First-principles data

At the DFT-PBEsol level, a (001)-oriented film of zirconium oxide (approximately 8 Å thick, with S on the outermost O sites) shows an electron affinity of 5.24 eV. At the WC level, α-lithium metagallate(11-20) surface (4.4-Å-thick slab) shows an electron affinity of 3.44 eV. At the HSE06@PBE level, a two-dimensional (2D) nanosheet of antimony(III) selenide (Pnma) (layer count 2) shows an electron affinity of 4.05 eV. Experimentally, Sb2Se3 (Pnma) has an electron affinity of 4.15 eV. At the DFT (LDA) level, Cd3ZnS2Se2(0 1 0) surface (Cm) (6.3-Å-thick slab) shows an electron affinity of 4.34 eV. At the PBE0@PBE level, Ga3PAs2(11-20) surface (P3m1) (7.9-Å-thick slab) shows an electron affinity of 3.48 eV. At the PBE+D3 level, a sheet of Ga2SeS (R3m) (3 layers) (remark: doubtful) shows an electron affinity of 3.85 eV. At the hybrid DFT (HSE06) level, a sheet of Ge2Sc2Se5 (P-3m1) (2 layers) shows an electron affinity of 4.74 eV. At the DFT-PBE level, B2NP(11-20) surface (R3m) (5.8-Å-thick slab) shows an electron affinity of 4.20 eV.